With DFT-PBE, we obtain for a neutral O vacancy (V<sub>O</sub>) (next to 2 Si) in GeSiN<sub>2</sub>O (space group Cm) (30-atom host supercell) a mean outward shift of the defect site's first shell of neighbours of -0.228 Å and a largest shift of a host atom of 0.235 Å.

With DFT-PBE, we obtain for a neutral O vacancy in cubic perovskite SrCrO3 (space group Pm-3m) (40-atom cell) a mean outward shift of the defect site's first shell of neighbours of 0.142 Å and a largest shift of a host atom of 0.142 Å.

Calculations on a neutral Ru vacancy (V<sub>Ru</sub>) (next to 1 Nb, 8 Ru and 3 Ta) in ordered Ta<sub>0.5</sub>Nb<sub>0.5</sub>Ru<sub>3</sub> (space group C2/m) (32-atom host supercell) with DFT (r2SCAN) yield a mean outward shift of the defect site's first shell of neighbours of -0.017 Å and a largest shift of a host atom of 0.094 Å.

Calculations on a neutral Ta vacancy (V<sub>Ta</sub>) in WTaC (space group P3m1) (27-atom host supercell) with DFT-PBEsol yield a mean outward shift of the defect site's first shell of neighbours of 0.010 Å and a largest shift of a host atom of 0.063 Å.

With DFT-PBE, we obtain for a neutral In vacancy (site 3 of 5) in In5P4As (space group Cm) (30-atom cell) a mean outward shift of the defect site's first shell of neighbours of -0.144 Å and a largest shift of a host atom of 0.218 Å.

With DFT-PBE, we obtain for a neutral Cu vacancy (V<sub>Cu</sub>) (5-fold site) in Cu<sub>2</sub>SrSb<sub>2</sub> (space group P4/nmm) (30-atom host supercell) a mean outward shift of the defect site's first shell of neighbours of -0.070 Å and a largest shift of a host atom of 0.187 Å.

Calculations on a neutral In vacancy (V<sub>In</sub>) in CuPt-type In<sub>0.5</sub>Al<sub>0.5</sub>P (28-atom host supercell) with DFT-PBE yield a mean outward shift of the defect site's first shell of neighbours of -0.243 Å and a largest shift of a host atom of 0.387 Å.

Calculations on a neutral Ta vacancy in Ti2TaVSi4 (space group Pmm2) (32-atom cell) with DFT-PBE yield a mean outward shift of the defect site's first shell of neighbours of -0.032 Å and a largest shift of a host atom of 0.347 Å.

Calculations on neutral In on the Al site (In<sub>Al</sub>) in Al<sub>3</sub>InMg<sub>2</sub>O<sub>8</sub> (space group R-3m) (28-atom host supercell) with DFT-PBEsol yield a mean outward shift of the defect site's first shell of neighbours of 0.167 Å and a largest shift of a host atom of 0.197 Å.

With DFT (LDA), we obtain for neutral Cu on the Al site (Cu<sub>Al</sub>) in Al<sub>2</sub>CoCu (space group P4/mmm) (32-atom host supercell) a mean outward shift of the defect site's first shell of neighbours of -0.009 Å and a largest shift of a host atom of 0.055 Å.

Calculations on a neutral S vacancy (V<sub>S</sub>) in PdSeS (space group P2<sub>1</sub>/c) (24-atom host supercell) with DFT-PBEsol yield a mean outward shift of the defect site's first shell of neighbours of -0.005 Å and a largest shift of a host atom of 0.534 Å.

Calculations on a neutral P vacancy (V<sub>P</sub>) (site 5 of 5) in Al<sub>3</sub>Ga<sub>3</sub>P<sub>5</sub>As (space group P3m1) (36-atom host supercell) with DFT-PBEsol yield a mean outward shift of the defect site's first shell of neighbours of -0.233 Å and a largest shift of a host atom of 0.338 Å.